Cr2Ge2Th (I4/mmm); MACE-MPA-0 (machine-learned potential); lowest zone-center optical phonon frequency (negative if imaginary): 57.14 cm⁻¹
Al2PtTi (P4/mmm); DFT (PBEsol); bulk modulus B_0: 150 GPa
Al2BInP4 (Cm); MACE-MPA-0 (machine-learned potential); volume per atom: 19.8 A^3/atom
ordered NaPt2Se0.5S2.5 (Cm); GW (G0W0@HSE06); calculated E_g: 2.09 eV